Simulation summary

Compound & System & Functional & Remark & Thermochemical threshold E_th(0 K) [eV] \\
\hline
gas-phase dissociative ionization e⁻ + Rh(hfac)(C2H4) → Rh(hfac)⁺ + C2H4 + 2 e⁻ & hfac: hexafluoroacetylacetonato & PBE0-D3(BJ)//ωB97X-D3(BJ) & not checked against measurements & 9.86 \\
the gas-phase dissociative ionization e⁻ + SnCl2(NCMe) → SnCl2 + MeCN⁺ + 2 e⁻ & NCMe: acetonitrile & r²SCAN-D4//ωB97X-D3(BJ) & not checked against measurements & 12.31 \\
electron-induced heterolytic cleavage InClBr → InBr⁺ + Cl⁻ in the gas phase & - & ωB97M-V//ωB97X-D3(BJ) & not checked against measurements & 7.56 \\
the gas-phase dissociative ionization e⁻ + SiF2ClBr → SiF2Br + Cl⁺ + 2 e⁻ & - & r²SCAN-D4//ωB97X-D3(BJ) & not checked against measurements & 17.77 \\
the gas-phase ion-pair formation e⁻ + HfH(NMe2)3 → Hf(NMe2)3⁺ + H⁻ + e⁻ & - & B2GP-PLYP-D3(BJ)//ωB97X-D3(BJ) & not checked against measurements & 8.17 \\
the gas-phase ion-pair formation e⁻ + AlH2(NHtBu) → AlH2⁻ + NHtBu⁺ (rearranged) + e⁻ & - & B2GP-PLYP-D3(BJ)//ωB97X-D3(BJ) & not checked against measurements & 8.36 \\
gas-phase dissociative ionization e⁻ + GaMeI → GaMe⁺ + I + 2 e⁻ & - & PBE0-D3(BJ)//ωB97X-D3(BJ) & not checked against measurements & 9.58 \\
the gas-phase ion-pair formation e⁻ + PN → P⁻ + N⁺ + e⁻ & parent molecule: phosphorus mononitride & B2GP-PLYP-D3(BJ)//ωB97X-D3(BJ) & not checked against measurements & 19.98 \\
dissociative electron attachment to gas-phase Fe(CO)₄(PH₃) producing Fe(CO)₄⁻ and PH₃ & - & PBE0-D3(BJ)//ωB97X-D3(BJ) & not checked against measurements; the double hybrid and the other functionals disagree & -0.87 \\
the gas-phase ion-pair formation e⁻ + IrHF → IrF⁺ + H⁻ + e⁻ & - & CCSD(T)//ωB97X-D3(BJ) & not checked against measurements; a ground state's spin is unsure & 11.59 \\
gas-phase electron-impact dissociative ionization GeCl(NH₂) + e⁻ → Cl⁺ + Ge(NH₂) + 2e⁻ & - & r²SCAN-D4//ωB97X-D3(BJ) & not checked against measurements & 17.23 \\
NH₂⁻ formation via Sc atom loss upon electron attachment to gas-phase Sc(NH₂) & - & r²SCAN-D4//ωB97X-D3(BJ) & not checked against measurements & 3.27 \\
dissociative electron attachment to gas-phase ZrF₂(OH)₂ producing ZrF₂(OH)⁻ and OH & - & CCSD(T)//ωB97X-D3(BJ) & not checked against measurements & 4.69 \\
gas-phase dissociative ionization e⁻ + InH2(OSiMe3) → InH2⁺ + OSiMe3 + 2 e⁻ & - & B2GP-PLYP-D3(BJ)//ωB97X-D3(BJ) & not checked against measurements & 10.89 \\
the gas-phase dissociative electron attachment e⁻ + FeOBr → FeO⁻ + Br & - & PBE0-D3(BJ)//ωB97X-D3(BJ) & not checked against measurements & 2.05 \\
the gas-phase dissociative electron attachment e⁻ + Ir(SiH3)(CO)3 → Ir(CO)3 + SiH3⁻ & - & CCSD(T)//ωB97X-D3(BJ) & not checked against measurements & 1.82 \\